## bixbyite In<sub>2</sub>O<sub>3</sub> (Ia-3, no. 206), substitutional Os impurity at the In site, indium site having 6 oxygen neighbours, mean distance 2.18 Å, excess of spin-up over spin-down worth 3 μB at charge +2 and 2 μB at charge +1
DD-r2SCAN results
remark: the host also self-traps holes; such values missed their lab check
vertical emission energy for radiative hole capture at charge state +1: 1.78 eV
vertical optical transition energy for hole ionization at q = +2: 3.37 eV

## β-Si3N4 (P63/m), C on Si's site next to a vacancy of N, on the N site with 3 Si neighbours at a mean 1.73 Å, net spin 1 μB at charge 0 and 0 μB at charge -1, in a metastable form at charge -1
HISS results
remark: such values missed their lab check
vertical emission energy for radiative electron capture at charge state 0: 0.62 eV
vertical optical transition energy for electron ionization at q = -1: 3.40 eV
vertical emission energy for radiative hole capture at charge state -1: 3.23 eV
vertical optical transition energy for hole ionization at q = 0: 6.00 eV

## diamond (C), B-vacancy complex, spin state with total moment 1 μB for defect charge 0 and 2 μB for defect charge -1
HSE06 results
remark: such energies were too low in their lab check
vertical emission energy for radiative electron capture at charge state 0: 3.31 eV
vertical optical transition energy for electron ionization at q = -1: 3.60 eV
vertical emission energy for radiative hole capture at charge state -1: 1.69 eV
vertical optical transition energy for hole ionization at q = 0: 1.99 eV

## monoclinic ZrO<sub>2</sub>, substitutional Ga impurity at the Zr site, total spin moment of 2 μB in the +1 charge state and 1 μB in the 0 charge state, with a metastable structure in the +1 charge state
HSE06 results
remark: the same atoms are lower as another defect; such energies were too low in their lab check
vertical emission energy for radiative electron capture at charge state +1: 3.65 eV

## β-Ga<sub>2</sub>O<sub>3</sub> (C2/m, no. 12), complex of H at an interstitial site and an O self-interstitial, total spin moment of 1 μB in the 0 charge state and 0 μB in the -1 charge state, with a metastable structure in the -1 charge state
HISS results
remark: one charge is never the lowest (negative U); such values missed their lab check
vertical emission energy for radiative electron capture at charge state 0: 0.07 eV
vertical optical transition energy for electron ionization at q = -1: 4.31 eV

## monoclinic HfO2 (P21/c), Ba on Hf's site next to interstitial H, net spin 1 μB at charge -2 and 0 μB at charge -3
r2SCAN results
remark: one charge is never the lowest (negative U); the host also self-traps holes; such energies were too low in their lab check
vertical emission energy for radiative hole capture at charge state -3: 0.59 eV
vertical optical transition energy for hole ionization at q = -2: 3.56 eV

## wurtzite AlN (P63mc), Ca on Al's site next to a vacancy of Al, net spin 1 μB at charge +1 and 0 μB at charge 0
HSE06 results
remark: the same atoms are lower as another defect; such energies were too low in their lab check
vertical emission energy for radiative electron capture at charge state +1: 3.40 eV
vertical optical transition energy for electron ionization at q = 0: 4.87 eV
vertical emission energy for radiative hole capture at charge state 0: 0.73 eV
vertical optical transition energy for hole ionization at q = +1: 2.20 eV

## 4H-SiC (P63mc), Mg on Si's site next to Ti on Si's site, on the hexagonal site of Si and the quasi-cubic site of Si, net spin 3 μB at charge +1 and 2 μB at charge 0
HISS results
remark: the spin is unsure; the pair isn't bound at some charges; such values missed their lab check
vertical emission energy for radiative electron capture at charge state +1: 2.91 eV
vertical optical transition energy for hole ionization at q = +1: 0.77 eV

## ZrHfO<sub>4</sub> (Pc, no. 7), complex of a substitutional Ga impurity at the Hf site and an O-site vacancy, at an O site coordinated by 2 Hf and 1 Zr (mean distance 2.11 Å), magnetic moment 1 μB in charge state 0 and 0 μB in charge state -1
r2SCAN results
remark: one charge is never the lowest (negative U); such energies were too low in their lab check
vertical emission energy for radiative electron capture at charge state 0: 0.42 eV
vertical optical transition energy for electron ionization at q = -1: 3.50 eV

## zinc-blende GaAs (F-43m), Se on As's site next to a vacancy of As, net spin 1 μB at charge -1 and 0 μB at charge -2, in a metastable form at charge -1
r2SCAN results
remark: one charge is never the lowest (negative U); the same atoms are lower as another defect; it has rearranged away from the named sites; such energies were too low in their lab check
vertical emission energy for radiative electron capture at charge state -1: 0.39 eV
vertical optical transition energy for electron ionization at q = -2: 0.57 eV
vertical emission energy for radiative hole capture at charge state -2: 0.39 eV
vertical optical transition energy for hole ionization at q = -1: 0.57 eV

## antiferrodistortive TiSrO<sub>3</sub>, Ti-site vacancy, total spin moment of 1 μB in the -1 charge state and 0 μB in the -2 charge state, with a metastable structure in the -1 charge state
HSE06 results
remark: one charge is never the lowest (negative U); depends on the cell's size; may include a distortion of the host itself; such energies were too low in their lab check
vertical emission energy for radiative electron capture at charge state -1: 1.13 eV
vertical optical transition energy for hole ionization at q = -1: 2.22 eV

## alpha-quartz SiO<sub>2</sub>, substitutional Ag impurity at the Si site, spin state with total moment 1 μB for defect charge 0 and 0 μB for defect charge -1
DD-r2SCAN results
remark: a lower electronic state was found; such values missed their lab check
vertical emission energy for radiative electron capture at charge state 0: 4.26 eV
vertical optical transition energy for electron ionization at q = -1: 8.23 eV
vertical emission energy for radiative hole capture at charge state -1: 2.35 eV
vertical optical transition energy for hole ionization at q = 0: 6.32 eV

## ZnGaInO<sub>4</sub> (P2/m, no. 10), complex of a substitutional Al impurity at the Ga site and a Zn-site vacancy, ordered-cation model, N↑ − N↓ equivalent to 0 μB at q = 0 and 1 μB at q = -1, q = 0 not in its lowest-energy configuration but a metastable one
r2SCAN results
remark: one charge is never the lowest (negative U); may be a broken-symmetry spin state; such energies were too low in their lab check
vertical emission energy for radiative electron capture at charge state 0: 1.36 eV
vertical optical transition energy for hole ionization at q = 0: 0.43 eV

## zinc-blende SiGe, substitutional Au impurity at the Si site, chemically ordered alloy, total spin moment of 2 μ_B in the +1 charge state and 1 μ_B in the 0 charge state
HISS results
remark: the spin is unsure; such values missed their lab check
vertical emission energy for radiative electron capture at charge state +1: 1.01 eV
vertical optical transition energy for electron ionization at q = 0: 1.22 eV
vertical emission energy for radiative hole capture at charge state 0: 0.13 eV
vertical optical transition energy for hole ionization at q = +1: 0.34 eV

## rutile GeO<sub>2</sub> (P4<sub>2</sub>/mnm, no. 136), substitutional Mn impurity at the Ge site, spin state with total moment 3 μB for defect charge 0 and 4 μB for defect charge -1
HISS results
remark: such values missed their lab check
vertical emission energy for radiative electron capture at charge state 0: 1.08 eV
vertical optical transition energy for electron ionization at q = -1: 3.59 eV
vertical emission energy for radiative hole capture at charge state -1: 1.45 eV
vertical optical transition energy for hole ionization at q = 0: 3.96 eV

## cassiterite (SnO<sub>2</sub>), substitutional Cu impurity at the Sn site, spin state with total moment 3 μB for defect charge 0 and 2 μB for defect charge -1
HISS results
remark: the spin is unsure; such values missed their lab check
vertical emission energy for radiative electron capture at charge state 0: 1.35 eV
vertical optical transition energy for electron ionization at q = -1: 3.84 eV
vertical emission energy for radiative hole capture at charge state -1: 0.21 eV
vertical optical transition energy for hole ionization at q = 0: 2.70 eV

## CuAu-I ordered GaInAs<sub>2</sub>, substitutional Pd impurity at the Ga site, spin state with total moment 0 μB for defect charge +1 and 1 μB for defect charge 0
DD-r2SCAN results
remark: such values missed their lab check
vertical emission energy for radiative electron capture at charge state +1: 0.50 eV
vertical optical transition energy for electron ionization at q = 0: 0.59 eV
vertical emission energy for radiative hole capture at charge state 0: 0.06 eV
vertical optical transition energy for hole ionization at q = +1: 0.15 eV

## hexagonal La<sub>2</sub>O<sub>3</sub> (P-3m1, no. 164), substitutional Cu impurity at the La site, spin state with total moment 1 μB for defect charge +1 and 0 μB for defect charge 0
HSE06 results
remark: it has rearranged away from the named sites; the same atoms are lower as another defect; such energies were too low in their lab check
vertical emission energy for radiative electron capture at charge state +1: 3.42 eV

## periclase (MgO), substitutional C impurity at the O site, spin state with total moment 1 μB for defect charge -1 and 0 μB for defect charge -2
HISS results
remark: such values missed their lab check
vertical emission energy for radiative electron capture at charge state -1: 0.92 eV
vertical optical transition energy for electron ionization at q = -2: 3.34 eV
vertical emission energy for radiative hole capture at charge state -2: 4.47 eV
vertical optical transition energy for hole ionization at q = -1: 6.89 eV

## anatase TiO<sub>2</sub> (I4<sub>1</sub>/amd, no. 141), substitutional N impurity at the O site, spin state with total moment 0 μB for defect charge +5 and 1 μB for defect charge +4
HSE06 results
remark: it has rearranged away from the named sites; one charge is never the lowest (negative U); the host also self-traps holes; such energies were too low in their lab check
vertical emission energy for radiative hole capture at charge state +4: 0.75 eV

## alpha-Al<sub>2</sub>O<sub>3</sub>, substitutional Te impurity at the O site, spin state with total moment 0 μB for defect charge +6 and 1 μB for defect charge +5
r2SCAN results
remark: it has rearranged away from the named sites; the same atoms are lower as another defect; an unsure charge correction; such energies were too low in their lab check
vertical emission energy for radiative electron capture at charge state +6: 4.71 eV
vertical optical transition energy for hole ionization at q = +6: 2.44 eV

## diamond cubic Si (Fd-3m), Al on Si's site next to interstitial Ni, net spin 1 μB at charge 0 and 0 μB at charge -1
DD-r2SCAN results
remark: such values missed their lab check
vertical emission energy for radiative electron capture at charge state 0: 0.42 eV
vertical optical transition energy for electron ionization at q = -1: 0.63 eV
vertical emission energy for radiative hole capture at charge state -1: 0.52 eV
vertical optical transition energy for hole ionization at q = 0: 0.73 eV

## Ge-I, substitutional Pd, spin state with total moment 0 μB for defect charge 0 and 1 μB for defect charge -1
HISS results
remark: the spin is unsure; such values missed their lab check
vertical emission energy for radiative electron capture at charge state 0: 0.37 eV
vertical optical transition energy for electron ionization at q = -1: 0.68 eV
vertical emission energy for radiative hole capture at charge state -1: 0.38 eV
vertical optical transition energy for hole ionization at q = 0: 0.69 eV

## zinc-blende CdTe (F-43m), Re on Cd's site, net spin 1 μB at charge +2 and 0 μB at charge +1
r2SCAN results
remark: such energies were too low in their lab check
vertical emission energy for radiative electron capture at charge state +2: 0.84 eV
vertical optical transition energy for electron ionization at q = +1: 1.13 eV
vertical optical transition energy for hole ionization at q = +2: 0.33 eV

## B3 AlAs, Al-site vacancy, total spin moment of 2 μB in the +1 charge state and 3 μB in the 0 charge state, with a metastable structure in the +1 charge state
HSE06 results
remark: the same atoms are lower as another defect; may be a broken-symmetry spin state; the spin is unsure; such energies were too low in their lab check
vertical emission energy for radiative electron capture at charge state +1: 1.82 eV
vertical optical transition energy for hole ionization at q = +1: 0.26 eV